DFT results

crystal & space group & method & result \\
\hline
C$_{10}$H$_{11}$BrO$_3$ & Cc & r2SCAN+rVV10 shifted to the HSE06 gap & refractive index at 589 nm (at 47° from a) 1.63; refractive index at 589 nm (along b) 1.84; refractive index at 589 nm (at 31° from c) 1.86 \\
Ta$_2$Pr$_2$O$_7$Cl$_2$ & C2/m & r2SCAN shifted to the HSE06 gap & refractive index at 589 nm (nearly perpendicular to the ab plane) 2.11; refractive index at 589 nm (at 7° from a) 2.12; refractive index at 589 nm (along b) 2.14 \\